{"formula": "a-InGaZnO4 obtained at a quenching rate of 270 K ps⁻¹", "case": "O atom (bonded to 3 In; 3.19 Å from the defect) at an O vacancy holding one H (charge -1; as H on metal; the missing O was bonded to 2 In and 1 Ga; nearest metals Zn at 1.7 Å, In at 2.0 Å, In at 2.5 Å, Zn at 3.0 Å and Ga at 3.5 Å)", "xc": "r2SCAN", "remark": "such values missed their lab check; a learned potential made the glass; it may ionize in a larger cell; metals trap two of the electrons, and in HSE06 such forms are almost never as stable as charge +1", "¹⁷O quadrupolar coupling constant C_Q [MHz]": 3.74, "asymmetry η_Q of the quadrupole coupling tensor": 0.17}